Formula & System & Theory & Remark & Result \\
\hline
4H-carborundum & H_i–S_C pair, at a cubic (k) C lattice site, total spin moment 0 μB in the +3 charge state and 1 μB in the +2 charge state & DD-r²SCAN & a lower electronic state was found; it has rearranged away from the named sites; one charge is never the lowest (negative U); the pair isn't bound at some charges; one vibration describes it poorly; from an extrapolated curve; such values missed their lab check & Huang Rhys factor (charge +2, from the geometry of charge +3) 14 \\
amorphous In-Ga oxide (In:Ga = 1:2) & In atom (bonded to 5 O; 3.62 Å from the defect) at an O vacancy holding one H (charge +1; as H on metal; the missing O was bonded to 3 In and 1 Ga; nearest metals Ga at 1.9 Å, In at 2.1 Å, In at 2.3 Å, In at 2.7 Å and In at 3.6 Å) & DFT (r2SCAN) & such values missed their lab check, which had only other elements; a learned potential made the glass & quadrupole coupling C_Q of ¹¹⁵In 196 MHz; field-gradient asymmetry η 0.61 \\